crystal	space group	case	method	atomic volume [Å^3/atom]
Cd5Hg3S8	P3m1	-2% biaxial strain in the (0001) plane	DFT (PBEsol)	24.4
TiMg	P4/nmm	-	revTPSS	19.2
Pb₃CdSe₃Te	R3m, No. 160	-	mBEEF	34.5
Si3GeSn2	P3m1	-2.25% biaxial strain in the (0001) plane	HSE06 hybrid DFT	24.2